DFT results

When a two-dimensional structure of Mg2MnCl6 (No. 12) (1 layer) is calculated with HISS, the hole eff. mass (directional harmonic avg.) is 1.197 mₑ and the maximum local spin moment is 4.640 Bohr magnetons.